Simulation summary

Crystal & System & Functional & Remark & Result \\
\hline
H-Si(111) surface with each top Si atom singly terminated & etch step (*Si)GeH(OH)2 + HCl(g) → *SiH + GeHCl(OH)2(g) (HCl breaking the last Ge-Si back bond), in-plane cell area of 1.15 nm² & transition-state theory on HSE06-D3(BJ)//r2SCAN+rVV10 & r2SCAN+rVV10 missed its lab check on barriers & log10 of the rate of crossing the barrier in s⁻¹ (from the gas at 1 Torr, per free site, 25 °C) -19.0; log10 of the rate of crossing the barrier in s⁻¹ (from the gas at 1 Torr, per free site, 250 °C) -9.9; log10 of the rate of crossing the barrier in s⁻¹ (from the gas at 1 Torr, per free site, 600 °C) -5.0; log10 of the rate constant of crossing the barrier in s⁻¹ (from the adsorbed state, 25 °C) -15.0; log10 of the rate constant of crossing the barrier in s⁻¹ (from the adsorbed state, 250 °C) -3.4; log10 of the rate constant of crossing the barrier in s⁻¹ (from the adsorbed state, 600 °C) 2.9 \\
SiO2(0001) (α-quartz, 9.7 geminal SiOH/nm²) & etch step (*O)2SiF2 + NH3(g) → (*O)SiF2(NH2) + *OH (NH3 breaking the Si-O back bond), in-plane cell area of 1.44 nm² & transition-state theory on rev-vdW-DF2//r2SCAN+rVV10 & r2SCAN+rVV10 missed its lab check on barriers; a higher saddle may lie on the way & log10 of the rate of crossing the barrier in s⁻¹ (from the gas at 1 Torr, per free site, 250 °C) -7.5; log10 of the rate of crossing the barrier in s⁻¹ (from the gas at 1 Torr, per free site, 600 °C) -4.0; log10 of the rate constant of crossing the barrier in s⁻¹ (from the adsorbed state, 25 °C) -16.1; log10 of the rate constant of crossing the barrier in s⁻¹ (from the adsorbed state, 250 °C) -4.5; log10 of the rate constant of crossing the barrier in s⁻¹ (from the adsorbed state, 600 °C) 1.6 \\